HSE06@PBE run on Al1 Ga2 Sb3 (#156), (11-20)-oriented surface, 4.4 Å thin film finished: electron affinity (EA) = 3.6 eV
DFT (LDA) run on NaCl-type lithium hydride, V_Li^{0}, calculated in a cell of 54 atoms (remark: doubtful) finished: net spin magnetic moment per cell = 0.001 μ_B, largest local spin magnetic moment μ_spin = 0.000 μ_B
DFT-r2SCAN run on Au1 Se2 Tl1 (#119), (100)-oriented surface, 5.5 Å thin film (remark: doubtful: the cells may differ in a second way, such as a distortion that only some of them made, so their differences needn't come from the stated change) finished: surface energy σ = 0.1 J/m²
PET-OMAD-S (machine-learned potential) run on Cd3ZnTe4 (P-43m) finished: E_form = -0.4 eV/atom
rigid-ion Morse (force field) run on Ge1 O4 Si1 (#65), (010)-oriented surface, 12.3 Å thin film finished: surface energy σ = 1.9 J/m²
DFT-PBE run on Al4 Ta1 Ti1 (#38), H_i^{0}, calculated in a cell of 36 atoms finished: average DOS within approximately ±0.4 eV of the Fermi level = 0.445 states/eV per atom
PET-OMat-S (machine-learned potential) run on Cs2 Ni1 O2 (#139) finished: mean atomic volume = 27 Å³ per atom
DFT-r2SCAN run on Pd1 Pt1 S1 Te1 (#160), Sb_S, 1 out of 7 finished: average DOS within approximately ±0.4 eV of the Fermi level = 0.473 states/eV per atom
WC run on orthorhombic palladium monosilicide, (100)-oriented surface, 5.5 Å thin film (remark: doubtful: it includes the strain energy of another functional's geometry) finished: surface energy σ = 1.9 J/m²
PBE+D3(BJ) run on As3 B1 In2 (#156), (11-20)-oriented surface, 4.1 Å thin film (remark: doubtful: it includes the strain energy of another functional's geometry) finished: surface energy σ = 0.3 J/m²
PET-OMat-S (machine-learned potential) run on Al1 Co1 Nb1 Ru1 (#99), (110)-oriented surface, 8.7 Å thin film finished: surface energy σ = 1.9 J/m²
DFT-PBEsol run on Al2 As3 Ga1 (#156), (11-20)-oriented surface, 10.1 Å thin film finished: surface energy σ = 0.8 J/m²
DFT-PBEsol run on Cl2 Li1 Na1 (#123) finished: Hill shear modulus = 18.73 GPa, aggregate Young's modulus Y (VRH) = 46.80 GPa, second-order elastic constant C11 = 54.85 GPa, second-order elastic constant C12 = 23.27 GPa, second-order elastic constant C13 = 14.97 GPa
PBE0@PBE run on Cd1 Te3 Zn2 (#156), (11-20)-oriented surface, 6.5 Å thin film finished: electron affinity (EA) = 3.2 eV
PBE+D3 run on SnHgSe2 (Cm) (remark: doubtful: the gap is so narrow that the bands may be crossed or inverted) finished: computed band gap E_g = 0.1 eV
PBEsol+D3 run on monoclinic InGaO3, (100)-oriented surface, 12.7 Å thin film (remark: doubtful: it includes the strain energy of another functional's geometry) finished: surface energy σ = 0.8 J/m²
PET-OMat-S (machine-learned potential) run on Ge3Si7 (Cm), Sn substituting for Ge (site 1 of 3), 1 in 9 finished: substitutional energy = 0.5 eV
PET-OMat-S (machine-learned potential) run on Ge2 S5 Sb2 (#8) finished: E_form = -0.2 eV/atom
rev-vdW-DF2 run on Mo1 Si8 W3 (#47), In_Si (next to 5 Si and 5 W), 1 out of 16 (remark: doubtful: it includes the strain energy of another functional's geometry) finished: substitutional energy = 2.4 eV
DFT-PBE run on Al2CS (R3m), (11-20) surface, 6.8 Å film finished: ionisation energy = 4.1 eV
DFT-PBEsol run on L12 ThRh3, Th_Rh^{0}, 32-atom host supercell, Th-rich regime (remark: doubtful) finished: E_f = 0.0 eV
revPBE+U run on γ-copper(I) bromide (#216), (110)-oriented surface, 15.8 Å thin film (remark: doubtful: the cells may differ in a second way, such as a distortion that only some of them made, so their differences needn't come from the stated change) finished: computed minimum direct band gap = 1.542 eV; vs lab value: bulk CuBr (F-43m): band gap = 3.08 eV (direct)
DFT-PBE run on Ge3 O16 Si1 Sn4 (#44) finished: electron effective mass m* = 0.20 m_e
PET-OMAD-S (machine-learned potential) run on In3 P1 Sb2 (#156) finished: mean atomic volume = 31 Å³ per atom